We ran BLYP on BaAl$_2$TiO$_6$ (P4/mmm) and found that its direction-averaged hole mass m$_h$ (harmonic mean) is 1.734 m_0.
We ran r2SCAN+D3(BJ) on a sheet of AsSbSTe2 (+0.8% biaxial strain in its plane) (remark: doubtful) and found that its EA is 4.95 eV.